DFT results

We ran WC on molybdenum tungsten nickel silicide (MoWNi4Si6) [Pm, #6] (remark: doubtful: it includes the strain energy of another functional's geometry) and found that its ΔE_mix vs. Pmc21 MoNi2Si3 and Pmc21 WNi2Si3 is -0.151 meV per atom.